* antiparallel SnS₂ homobilayer with the stacking sequence AbC CbA, under a vertical pressure of 2 GPa, sites lettered from the bottom, anions in capitals: HSE06-D3(BJ) on r2SCAN+rVV10 geometries (remark: not checked against measurements; sensitive to the layer spacing, which this method didn't relax) energy (enthalpy) relative to AbC AcB stacking 212.51 meV per unit cell
* antiparallel PtS₂ homobilayer with an interlayer registry midway between AbC AcB and AbC BaC, under a vertical pressure of 4 GPa, sites lettered from the bottom, anions in capitals: optB86b-vdW (remark: not checked against measurements; sensitive to the choice of valence shells) energy (enthalpy) relative to AbC AcB stacking 56.91 meV per unit cell, interlayer spacing between the facing atomic planes 2.556 Å
* antiparallel SnSe₂ homobilayer with the stacking sequence AbC CbA, under a vertical pressure of 4 GPa, sites lettered from the bottom, anions in capitals: r2SCAN+rVV10 (remark: not checked against measurements) energy (enthalpy) relative to AbC AcB stacking 329.44 meV per unit cell, interlayer spacing between the facing atomic planes 3.411 Å
* antiparallel ZrSe₂ homobilayer with an interlayer registry midway between AbC AcB and AbC BaC, under a vertical pressure of 2 GPa, sites lettered from the bottom, anions in capitals: LDA (remark: not checked against measurements; rough, as the gap is nearly or fully closed) energy (enthalpy) relative to AbC AcB stacking 23.28 meV per unit cell, interlayer spacing between the facing atomic planes 2.812 Å
* antiparallel bilayer of PtSe2 with its upper layer shifted 5/12 of the cell's long diagonal from AbC CbA stacking, under a vertical pressure of 2 GPa, sites lettered from the bottom, anions in capitals, AbC AcB is at 1/3: r2SCAN+rVV10 (remark: not checked against measurements) energy (enthalpy) relative to AbC AcB stacking 25.10 meV per unit cell, interlayer spacing between the facing atomic planes 2.795 Å, electrostatic potential step (vacuum above minus below) 74.5 mV
* antiparallel HfSe₂ homobilayer with an interlayer registry midway between AbC AcB and AbC BaC, under a vertical pressure of 1 GPa, sites lettered from the bottom, anions in capitals: rev-vdW-DF2 (remark: not checked against measurements; sensitive to the choice of valence shells) energy (enthalpy) relative to AbC AcB stacking 19.24 meV per unit cell, interlayer spacing between the facing atomic planes 3.062 Å